{"formula": "Pa4N6S", "sg": "R-3m", "xc": "DFT-r2SCAN", "density [g/cm³]": 10.25, "energy above competing phases [meV/atom]": -37, "cohesive energy [eV/atom]": 7.21}
{"formula": "Ca2NiCu3Si4", "sg": "P-4m2, #115", "xc": "DFT-r2SCAN", "density [g/cm³]": 4.65, "cohesive energy [eV/atom]": 4.39, "states at Fermi level [per eV per atom]": 0.383}
{"formula": "Y3Os", "sg": "Pnma, #62", "xc": "DFT-r2SCAN", "density [g/cm³]": 7.06, "energy above competing phases [meV/atom]": -20, "cohesive energy [eV/atom]": 5.36, "states at Fermi level [per eV per atom]": 0.70}
{"formula": "InNbS2", "sg": "P-6m2, #187", "xc": "r²SCAN+rVV10", "density [g/cm³]": 5.53, "energy above competing phases [meV/atom]": -39, "cohesive energy [eV/atom]": 4.95, "states at Fermi level [per eV per atom]": 0.35}
{"formula": "NaTaOCl4", "sg": "C2, #5", "xc": "r²SCAN+rVV10", "density [g/cm³]": 3.86, "energy above competing phases [meV/atom]": 14, "cohesive energy [eV/atom]": 4.60}
{"formula": "Li2SrBi2", "sg": "I4/mmm, #139", "xc": "DFT-r2SCAN", "density [g/cm³]": 6.25, "cohesive energy [eV/atom]": 2.64, "states at Fermi level [per eV per atom]": 0.21}
{"formula": "alpha-cesium antimony chloride", "sg": "P-3m1, #164", "xc": "r²SCAN+rVV10", "density [g/cm³]": 3.55, "energy above competing phases [meV/atom]": -17, "cohesive energy [eV/atom]": 3.13}
{"formula": "TlSe", "sg": "Fm-3m", "xc": "DFT-r2SCAN", "density [g/cm³]": 8.65, "energy above competing phases [meV/atom]": 44, "cohesive energy [eV/atom]": 2.64, "states at Fermi level [per eV per atom]": 0.57, "measured": "TlSe (tetragonal, I4/mcm): density 8.2 g/cm³"}
{"formula": "TiP2S6", "sg": "R3, #146", "xc": "r²SCAN+rVV10", "density [g/cm³]": 2.53, "energy above competing phases [meV/atom]": -30, "cohesive energy [eV/atom]": 4.07}
{"formula": "RbNb3O8", "sg": "Cmcm, #63", "xc": "r²SCAN+rVV10", "density [g/cm³]": 4.41, "energy above competing phases [meV/atom]": 3, "cohesive energy [eV/atom]": 6.54}
{"formula": "Cs2MoO2F4", "sg": "Cm, #8", "xc": "DFT-r2SCAN", "density [g/cm³]": 4.57, "energy above competing phases [meV/atom]": -68, "cohesive energy [eV/atom]": 4.61}
{"formula": "HfBe2", "sg": "P63/mmc, #194", "xc": "r²SCAN+rVV10", "density [g/cm³]": 8.38, "cohesive energy [eV/atom]": 5.02, "states at Fermi level [per eV per atom]": 0.216, "measured": "HfBe2 (P6/mmm): density 8.322 g/cm³ (X-ray density)"}
{"formula": "Zr3TiPb2C2", "sg": "P3m1, #156", "xc": "DFT-r2SCAN", "density [g/cm³]": 8.81, "energy above competing phases [meV/atom]": 19, "cohesive energy [eV/atom]": 6.08, "states at Fermi level [per eV per atom]": 0.43}
{"formula": "AcIF2", "sg": "R-3m, #166", "xc": "DFT-PBEsol", "density [g/cm³]": 6.82}
{"formula": "ScTi3C4", "sg": "Pm-3m, #221", "xc": "DFT-r2SCAN", "density [g/cm³]": 4.60, "energy above competing phases [meV/atom]": 115, "cohesive energy [eV/atom]": 6.84, "states at Fermi level [per eV per atom]": 0.26}
{"formula": "ThGeTe", "sg": "I4/mmm", "xc": "r²SCAN+D4", "density [g/cm³]": 8.81, "energy above competing phases [meV/atom]": -90, "states at Fermi level [per eV per atom]": 0.20, "measured": "ThGeTe (tetragonal): density 8.97 g/cm³ (powder, X-ray density)"}
{"formula": "LiAl(CO3)2", "sg": "R-3, #148", "xc": "r²SCAN+rVV10", "density [g/cm³]": 3.00, "energy above competing phases [meV/atom]": -65, "cohesive energy [eV/atom]": 5.93}
{"formula": "Y3P", "sg": "Pnma, #62", "xc": "DFT-r2SCAN", "density [g/cm³]": 4.63, "energy above competing phases [meV/atom]": 73, "cohesive energy [eV/atom]": 4.80, "states at Fermi level [per eV per atom]": 0.58}
{"formula": "Tl4(I2)(IO3)2I2", "sg": "P-1, #2", "xc": "r²SCAN+rVV10", "density [g/cm³]": 6.67, "energy above competing phases [meV/atom]": 41, "cohesive energy [eV/atom]": 2.73}
{"formula": "B-tantalum pentoxide", "sg": "C2/c, #15", "xc": "r²SCAN+rVV10", "density [g/cm³]": 8.87, "energy above competing phases [meV/atom]": -131, "cohesive energy [eV/atom]": 7.55, "measured": "Ta2O5 (phase not stated): density 8.2 g/cm³ (given as specific gravity); Ta2O5 (rhombic): cohesive energy 7.1745 eV per atom (0 K)"}
{"formula": "Rb2TlBiO3", "sg": "R3m, #160", "xc": "DFT-r2SCAN", "density [g/cm³]": 6.05, "energy above competing phases [meV/atom]": 5, "cohesive energy [eV/atom]": 3.35}
{"formula": "SrCaPb", "sg": "P63/mmc, #194", "xc": "DFT-r2SCAN", "density [g/cm³]": 5.41, "energy above competing phases [meV/atom]": 66, "cohesive energy [eV/atom]": 2.93, "states at Fermi level [per eV per atom]": 0.08}
{"formula": "BaHgS2", "sg": "Pmc21, #26", "xc": "DFT-r2SCAN", "density [g/cm³]": 5.87, "energy above competing phases [meV/atom]": -31, "cohesive energy [eV/atom]": 3.49, "measured": "density 5.92 g/cm³ (measured density)"}
{"formula": "Hf2Ge", "sg": "I4/mcm, #140", "xc": "DFT-r2SCAN", "density [g/cm³]": 12.39, "states at Fermi level [per eV per atom]": 0.37}
{"formula": "Nb3Re", "sg": "P4/mmm, #123", "xc": "DFT-PBEsol", "density [g/cm³]": 11.66, "states at Fermi level [per eV per atom]": 0.57}
{"formula": "HfBeB", "sg": "P63/mmc", "xc": "DFT-r2SCAN", "density [g/cm³]": 9.78, "energy above competing phases [meV/atom]": 7, "cohesive energy [eV/atom]": 6.10, "states at Fermi level [per eV per atom]": 0.32}
{"formula": "NaTe", "sg": "P63/mmc, #194", "xc": "r²SCAN+rVV10", "density [g/cm³]": 3.95, "energy above competing phases [meV/atom]": 36, "cohesive energy [eV/atom]": 2.63, "states at Fermi level [per eV per atom]": 0.43}
{"formula": "Ca3Ru(CN)4", "sg": "P-1, #2", "xc": "DFT (LDA)", "density [g/cm³]": 3.16}
{"formula": "Cd2Ru(CN)6 (cadmium hexacyanoruthenate(II))", "sg": "P-31m, #162", "xc": "r²SCAN+rVV10", "density [g/cm³]": 3.51, "energy above competing phases [meV/atom]": 156, "cohesive energy [eV/atom]": 5.50}
{"formula": "La2OsN4", "sg": "I4/mmm, #139", "xc": "DFT-r2SCAN", "density [g/cm³]": 9.00, "energy above competing phases [meV/atom]": 24, "cohesive energy [eV/atom]": 5.94, "states at Fermi level [per eV per atom]": 0.33}
{"formula": "SrAlSi", "sg": "P-6m2, #187", "xc": "r²SCAN+rVV10", "density [g/cm³]": 3.20, "energy above competing phases [meV/atom]": -40, "cohesive energy [eV/atom]": 3.98, "states at Fermi level [per eV per atom]": 0.38}
{"formula": "ThBeSi", "sg": "P63/mmc, #194", "xc": "DFT-r2SCAN", "density [g/cm³]": 7.81, "energy above competing phases [meV/atom]": -123, "cohesive energy [eV/atom]": 5.49, "states at Fermi level [per eV per atom]": 0.19}